First-principles data

compound, space group, case, functional, remark, traction (at a rigid opening of 2.2 Å) [GPa]
MoSi2, I4/mmm, "decohesion at a (001) layer of sulfur atoms substituting for silicon, C11b structure with 2.44 S atoms per nm² (equivalently 1 per 4 2D primitive cells), neutral cell, separation between planes 1.33 Å apart, both cleavage faces terminated by Si", DFT (r2SCAN), -, 4.05
Rh, Fm-3m, "decohesion at a (111) layer of hafnium atoms substituting for rhodium, Γ_Hf = 4.0 nm⁻² (1 per 4 primitive 2D cells), cell charge q = 0, cleaved between atomic planes spaced by 2.19 Å", DFT (r2SCAN), r2SCAN probably overstates the clean faces' magnetism, 5.49